r2SCAN ΔSCF gives the C_O–W_Hf center in ordered Hf0.5Zr0.5O2 (Pc) (polar orthorhombic phase, Hf and Zr in alternate (001) planes, charge -2, on the O site with 2 Hf at 2.13 to 2.25 Å and 2 Zr at 2.13 to 2.26 Å, atom: W with 1 C at 1.87 Å and 5 O at 2.10 to 2.21 Å, part of the defect) (remark: such values missed their lab check, which had only other elements) a W 4f XPS chemical shift vs. W on the Hf site (q = +2) of -4.57 eV, an initial-state W 4f binding-energy shift with respect to the W_Hf defect with charge +2 of -4.22 eV and a final-state relaxation contribution to the W 4f BE shift (reference: W on the Hf sublattice at charge +2) of -0.35 eV.
HSE06 ΔSCF on HSE06+D3(BJ) geometries gives a W atom (bonded to 1 H at 1.86 Å and 5 Se at 2.47 to 2.57 Å; bonded to the added H; 3.2 Å into the monolayer WSe2 from the other interface) at a Se vacancy with added 2 H (charge 0; 2.0 Å into the monolayer WSe2 from the interface) in a stack of a-HfO2/1L-WSe2 heterostructure (remark: atoms' shifts narrowly missed their lab check; one small model of the interface) a ΔE_B(W 4f) relative to the mean defect-free monolayer WSe2 line of 0.16 eV.